According to DFT (LDA), a bilayer of GaSe-type GaInSe2 (Se-In-Ga-Se from the bottom) on ZrSe2 in AbC AbbA stacking (sites lettered from the bottom, anions in capitals, strained to a common lattice) (remark: not checked against measurements) has a valence band maximum relative to the vacuum above of -5.474 eV and a conduction band minimum relative to the vacuum above of -5.056 eV.

At the rev-vdW-DF2 level, a bilayer of BiTeCl (Te-Bi-Cl from the bottom) in AbC AcB stacking (sites lettered from the bottom, anions in capitals) (remark: not checked against measurements) shows a valence band maximum relative to the vacuum above of -7.032 eV and a conduction band minimum relative to the vacuum above of -6.119 eV.

According to HSE06 on r2SCAN+rVV10 geometries, the MoSSe/MoSSe bilayer (AbA BcB, bottom layer Se-Mo-S, top layer S-Mo-Se, both read upward) (P_⊥ = 4 GPa, sites bottom → top, anions uppercase) (remark: not checked against measurements) has a valence band maximum relative to the vacuum above (at Γ) of -4.816 eV, a share of the valence band maximum on layer 1 from the bottom of 46 %, a share of the valence band maximum on layer 2 from the bottom of 54 %, a conduction band minimum relative to the vacuum above (at K) of -3.797 eV, a share of the conduction band minimum on layer 1 from the bottom of 100 % and a share of the conduction band minimum on layer 2 from the bottom of 0.00 %.

At the PBEsol with spin-orbit coupling level, a GaInSSe2 monolayer of the α-In2Se3 structure type, stacked Se-Ga-S-In-Se upward from the bottom (relaxation started from the polar configuration with the tetrahedral metal site below the octahedral one) (remark: not checked against measurements) shows a valence band maximum relative to the vacuum above (at Γ) of -5.980 eV and a conduction band minimum relative to the vacuum above (at Γ) of -5.626 eV.